Computed values

When the rocksalt SnTe (110) surface (top layer SnTe, then SnTe) is calculated with r²SCAN+rVV10, the workfunction is 4.30 eV. As measured, SnTe (cubic, Fm-3m) has a work function of 5.4 eV (298 K).
When the La<sub>5</sub>SnZn<sub>2</sub> (001) surface (space group No. 140) (top layer 2 La, then LaZn<sub>2</sub>) is calculated with DFT (r2SCAN), the workfunction is 2.65 eV.
We ran DFT (r2SCAN) on the (100) surface of Y3InN (space group Pm-3m) (ending in Y2N over YIn) and found that its workfunction is 3.15 eV.
When the CCoMnSi<sub>2</sub>Y<sub>2</sub> (100) surface (space group No. 8) (top layer Y, then C, Y and Si) is calculated with DFT (r2SCAN), the workfunction is 2.78 eV.
We ran DFT (r2SCAN) on the (100) surface of epsilon-Cu3Sn (space group Pmmn) (ending in Cu3Sn over Cu3Sn) and found that its workfunction is 4.66 eV.
We ran DFT (r2SCAN) on the Ge<sub>2</sub>Pd<sub>2</sub>Sr (001) surface (space group No. 139) (top layer half a plane of Sr, then Ge) and found that its workfunction is 1.75 eV.
When the tetragonal FeO<sub>6</sub>ReSr<sub>2</sub> (001) surface (top layer FeReO<sub>4</sub>, then Sr<sub>2</sub>O<sub>2</sub>) is calculated with DFT (r2SCAN), the workfunction is 4.03 eV.
We ran DFT (r2SCAN) on the In<sub>3</sub>Pt<sub>2</sub> (01-11) surface (space group No. 164) (top layer In, then Pt) and found that its workfunction is 4.21 eV.
When the As<sub>2</sub>V<sub>3</sub> (110) surface (space group No. 83) (top layer half a plane of V, then 2 As) is calculated with DFT (r2SCAN), the workfunction is 3.52 eV.
When the MgCu2-type Al<sub>2</sub>Lu (100) surface (top layer 2 Al, then Lu) is calculated with DFT (r2SCAN), the workfunction is 4.25 eV.
When the CaHf<sub>4</sub>S<sub>8</sub> (0001) surface (space group No. 166) (top layer half a plane of Ca, then 4 S) is calculated with DFT (r2SCAN), the workfunction is 2.66 eV.
We ran DFT (r2SCAN) on the IrPtSi<sub>4</sub>Y<sub>2</sub> (011) surface (space group No. 38) (top layer half a plane of Y, then Y, Si and Ir) and found that its workfunction is 3.19 eV.
When the PZr<sub>3</sub> (100) surface (space group No. 86) (top layer Zr, then P) is calculated with DFT (r2SCAN), the workfunction is 3.44 eV.
We ran r²SCAN+rVV10 on the AgBiSr (10-12) surface (space group No. 194) (top layer AgBi, then 2 Sr) and found that its workfunction is 3.48 eV.
We ran r²SCAN+rVV10 on the BiInSe<sub>2</sub> (001) surface (space group No. 12) (top layer half a plane of In, then Se) and found that its workfunction is 4.58 eV.
When the Ba<sub>2</sub>PtSr (010) surface (space group No. 52) (top layer Ba, then Pt) is calculated with DFT (r2SCAN), the workfunction is 2.27 eV.
When the MnSe<sub>2</sub>Zr<sub>6</sub> (10-10) surface (space group No. 189) (top layer Zr, then Se, Zr and Zr<sub>2</sub>Mn) is calculated with DFT (r2SCAN), the workfunction is 3.38 eV.
When the Al<sub>8</sub>Ca<sub>3</sub>Sr (01-12) surface (space group No. 160) (top layer half a plane of Al, then 2 Ca) is calculated with DFT (r2SCAN), the workfunction is 2.75 eV.
When the CaPdSn<sub>2</sub> (100) surface (space group No. 63) (top layer CaPdSn<sub>2</sub>, then CaPdSn<sub>2</sub>) is calculated with DFT (r2SCAN), the workfunction is 3.91 eV.
When the Bi<sub>3</sub>S<sub>2</sub>Se<sub>2</sub> (20-1) surface (space group No. 12) (top layer BiSe, then S) is calculated with r²SCAN+rVV10, the workfunction is 3.89 eV.
When the AsCa<sub>2</sub> (101) surface (space group No. 139) (top layer Ca, then Ca and As) is calculated with r²SCAN+rVV10, the workfunction is 2.45 eV.
We ran DFT (r2SCAN) on the CsCl-type CdHo (111) surface (top layer Cd, then Ho) and found that its workfunction is 3.75 eV.
We ran DFT (r2SCAN) on the Al<sub>18</sub>Mg<sub>3</sub>Mo<sub>2</sub> (100) surface (space group No. 227) (top layer 2 Al, then MgAl<sub>4</sub>) and found that its workfunction is 4.45 eV.
When the Rh<sub>3</sub>Te<sub>4</sub> (20-1) surface (space group No. 12) (top layer Te, then Rh, Te and Rh) is calculated with DFT (r2SCAN), the workfunction is 4.71 eV.
When the RuSbTe (010) surface (space group No. 4) (top layer Sb, then Ru) is calculated with DFT (r2SCAN), the workfunction is 4.71 eV.
When the (100) surface of MoN (space group Pnma) (ending in N over 2 Mo) is calculated with DFT (r2SCAN), the workfunction is 5.30 eV. As measured, MoN (phase not stated) has a work function of 5.33 eV (capacitor top electrode material).
When the AlErPt (001) surface (space group No. 62) (top layer Er, then Pt) is calculated with DFT (r2SCAN), the workfunction is 3.34 eV.
We ran DFT (r2SCAN) on the Ga<sub>3</sub>PtY<sub>4</sub> (101) surface (space group No. 44) (top layer Y, then Y, Ga, Y and Ga) and found that its workfunction is 3.21 eV.
We ran DFT (r2SCAN) on the MnNiP<sub>2</sub>Sr (001) surface (space group No. 119) (top layer half a plane of Sr, then P) and found that its workfunction is 1.56 eV.
When the CuGe<sub>2</sub>Ti (001) surface (space group No. 129) (top layer 2 Ge, then Ti) is calculated with DFT (r2SCAN), the workfunction is 4.94 eV.
When the N<sub>7</sub>Zr<sub>8</sub> (100) surface (space group No. 12) (top layer half a plane of N, then 4 Zr) is calculated with DFT (r2SCAN), the workfunction is 4.70 eV.
We ran DFT (r2SCAN) on the CoZr<sub>3</sub> (010) surface (space group No. 63) (top layer Zr, then 2 Zr) and found that its workfunction is 3.79 eV.